formula & symmetry & functional & result \\
\hline
GaSi5 & No. 187 & r2SCAN & ρλ product along [001] 6.824 10⁻¹⁶ Ω m² \\
Zn7Se2S4Te & No. 8 & r2SCAN & mean atomic volume 21.6 Å3/atom \\